Simulation summary

r2SCAN+rVV10 predicts that orthorhombic B1 F8 Sb1 (space group Cmcm) has an enthalpy of formation of -2.63 eV atom⁻¹.
DFT (r2SCAN) predicts that rhombohedral Cu1 Ga1 O3 (space group R-3m) has an enthalpy of formation of -1.25 eV atom⁻¹.
r2SCAN+U gives triclinic Ni1 O5 Rh1 Sc1 (space group P-1) a maximum local moment m_max of 1.15 μB, a magnetisation μ_0M of 0.00 T and a modulus of the electron spin polarization P(E_F) of 100 %.
DFT (r2SCAN) predicts that the (110) surface plane of tetragonal Ti2MnC2H (space group P4/nmm) has a surface energy per unit area of 1.61 J/m².